DFT results

1. L12 AlNi3, +0.8% isotropic strain within the (001) plane: EAM (force field) volume 11.1 Å³/atom
2. Bi2Pd8PtNi (C2/m), at a pressure of 6 GPa: r²SCAN+SOC volume 15.5 Å³/atom
3. BiHgP (R3m): DFT (r2SCAN) (remark: doubtful: it relaxed to a cell whose proportions differ from the given one's by over 8%) volume 30.4 Å³/atom
4. MgCaO2 (Pmmn), +0.8% isotropic strain within the (001) plane: DFT (r2SCAN) volume 11.7 Å³/atom
5. SeF4 (P2_1), at a pressure of 2 GPa: rVV10 (remark: doubtful) volume 14.1 Å³/atom
6. Al3GaP3Sb (Cm), uniaxial strain ε = -1% along [010]: DFT (r2SCAN) volume 22.4 Å³/atom
7. Ga2CaSiN4 (I-42m): DFT (r2SCAN) volume 11.7 Å³/atom
8. NaAlPb2O6 (R3): HISS+SOC volume 11.8 Å³/atom